{"formula": "hydroxylated α-cristobalite SiO2(101) with 4.9 single silanols per nm²", "case": "etch step (*NH)2(*O)SiF + HF(g) + H2O(g) → (*NH)(*O)SiF2···*NH2 + H2O(g) (HF adding across the Si-N back bond, with H2O as the proton's relay; NH in place of two of the site's O neighbours), cell area 1.63 nm²", "xc": "HSE06-D3(BJ)//r2SCAN+rVV10", "remark": "r2SCAN+rVV10 missed its lab check on barriers", "activation barrier (from the adsorbed state) [eV]": 0.96, "transition-state energy (relative to the separated reactants) [eV]": -0.25, "reverse barrier (from the adsorbed products) [eV]": 0.58}